## YScAl2N4 (P2/m), -0.5% biaxial strain in the (001) plane
HSEsol results
computed minimum direct energy gap: 1.645 eV

## tetragonal Ti<sub>2</sub>N<sub>2</sub>O (I4/mmm, #139)
PBE+U results
computed minimum direct energy gap: 1.506 eV

## trigonal AlB<sub>3</sub>N<sub>4</sub> (P3m1, #156)
r2SCAN+D4 results
computed minimum direct energy gap: 5.503 eV

## monoclinic Si<sub>3</sub>Ge<sub>3</sub>N<sub>8</sub> (Pm, #6)
WC results
computed minimum direct energy gap: 3.117 eV

## CSiO4 (P-6m2)
HSE06@PBE results
computed minimum direct energy gap: 7.437 eV

## 4H-ZnSe, biaxial ε<sub>∥</sub> = +2.4%, (0001) plane
GLLB-SC results
computed minimum direct energy gap: 2.097 eV
measured: unstrained ZnSe (F-43m): band gap 2.6 eV (300 K)

## Cd4SSe3 (Cm)
DFT-HSE06 results
computed minimum direct energy gap: 1.833 eV

## wurtzite GaN (P63mc)
GW (G0W0 from PBE) results
computed minimum direct energy gap: 2.834 eV
measured: band gap 3.44 eV (direct)

## SnWO5 (Pm), +1.5% shear strain between [001] and [010]
HSE06@PBE results
remark: doubtful: the cells may differ in a second way, such as a distortion that only some of them made, so their differences needn't come from the stated change
computed minimum direct energy gap: 2.972 eV

## InGa2AlP4 (P-4m2), +4.5% uniaxial strain along [001], other dimensions held
DFT-PBEsol results
computed minimum direct energy gap: 1.108 eV

## W3MoS4Se4 (Pmm2), -1% biaxial strain in the (010) plane
HSE06@PBE results
computed minimum direct energy gap: 1.446 eV

## rhombohedral Al<sub>2</sub>PAs (R3m, #160), 0.5 GPa
DFT-PBE results
computed minimum direct energy gap: 2.138 eV

## rhombohedral CdZnGe<sub>2</sub>O<sub>6</sub> (R3, #146)
WC results
computed minimum direct energy gap: 1.883 eV

## monoclinic CdZn<sub>2</sub>O<sub>3</sub> (Cm, #8), +1.5% uniaxial deformation along [100]
DFT-PBEsol results
remark: doubtful: the gap is so narrow that the bands may be crossed or inverted
computed minimum direct energy gap: 0.142 eV

## orthorhombic YScAlN<sub>3</sub> (Imm2, #44), lattice fixed to that of YScGaN<sub>3</sub>
DFT-PBEsol results
computed minimum direct energy gap: 1.096 eV

## rhombohedral Pb<sub>8</sub>S<sub>6</sub>SeTe (R-3m, #166)
WC results
computed minimum direct energy gap: 0.381 eV